Simulation summary

- Si-H bond scission in Si(SiH3)(OH)2-H by OH⁻ and N(CH3)4⁺ in aqueous solution (model of silicon), 3 further explicit waters, etchant at 1 mol/L, its parts already together, associative path: B3LYP-D4/C-PCM (remark: this method missed its lab check) Gibbs energy rise at 25 °C (between the two points that set ωB97M-V's barrier) 68.0 kJ/mol
- CHNCH* on Pt(111): rev-vdW-DF2 net Bader charge on the adsorbate -0.03 e, work function change on adsorption (one adsorbate per 1.29 nm²) -0.24 eV, highest harmonic wavenumber of the adsorbate 3026 cm-1
- a-Ga-Zn-O (cation ratio Ga:Zn = 1:5), Zn atom (neighbours O at 1.87, 1.91, 2.07, 2.15 and 2.46 Å; nearest metal Ga at 2.72 Å; 2.26 Å from the defect) at interstitial H (charge +1; as a hydroxyl; nearest metals Zn at 2.3 Å, Zn at 2.3 Å, Zn at 2.5 Å, Zn at 2.6 Å and Zn at 2.6 Å): r2SCAN meta-GGA (remark: such values missed their lab check; a learned potential made the glass) quadrupole coupling C_Q of ⁶⁷Zn -29.8 MHz, field-gradient asymmetry η 0.58
- Si3N4/GaN stack with interfaces on the polar GaN faces, N atom (bonded to 3 Si at 1.79 to 1.82 Å; 2.3 Å from the defect's centre; 4.8 Å into the amorphous Si3N4 from the interface at the Ga face (0001) of GaN) at an N vacancy (charge +1; 3.7 Å into the amorphous Si3N4 from the interface at the Ga face (0001) of GaN) in a stack: HSE06 hybrid DFT (remark: one small model of the interface; includes a wider rearrangement of the stack; a lower structure may be missing) intrinsic-atomic-orbital (IAO) charge of N (ground state) -1.05 e